Computed values

HSE06 on r2SCAN+rVV10 geometries predicts that a vacuum-separated Hf0.5Zr0.5O2 (100) slab containing 8 cation planes and constructed from the tetragonal structure (space group P42/nmc) (hkl for a 3.6 × 3.6 × 5.2 Å cell, Hf/Zr planes alternating, +1 O (peroxide) per face per 37 Å²) (remark: not checked against measurements; it may have no barrier to the lower form; only metastable) has a surface energy γ (mean of both faces, relative to the crystal and free O2 at 0 K) of 1.6 J/m², a ΔE vs. bulk m-phase (P21/c) and free O2 at 0 K of 597.4 meV per cation and a magnitude of the vacuum potential step across the slab of 0.03 eV. r²SCAN gives an O atom (bonded to 1 In and 2 Ga; 3.16 Å from the defect) at an O vacancy holding one H (charge +1; as H on metal; the missing O was bonded to 1 In, 1 Ga and 1 Zn; nearest metals Ga at 1.9 Å, In at 2.1 Å, Zn at 2.2 Å, Ga at 3.5 Å and Zn at 3.6 Å) in amorphous In-Ga-Zn oxide (In:Ga:Zn = 1:4:1) (remark: such values missed their lab check; a learned potential made the glass) an oxygen-17 quadrupolar coupling C_Q of 4.82 MHz and an EFG asymmetry parameter η of 0.28. RPBE//rev-vdW-DF2 predicts that the reaction Co(acac)2* → Co(CH3C(O)CHC(CH2)O)(acac)* + H* on Si-terminated CoSi2(111) precovered with 4.0 CH3 per nm² (1.49 nm² cell, acac: acetylacetonate) (remark: the surface itself rearranges; it binds differently on the clean surface) has a change in transition-state energy from the clean surface, with both energies relative to the gas of 0.87 eV. ωB97X-D3(BJ) predicts that the gas-phase proton-transfer ligand exchange between WO2Cl2 and HN(CH3)2 forming WO2(N(CH3)2)Cl + HCl has a Δ‡S at 298 K and 1 bar (singlet PES, referenced to separated reactants) of -164.8 J/(mol K) and a zero-point energy correction to the activation enthalpy from separated reactants (singlet pathway) of -10.1 kJ mol⁻¹.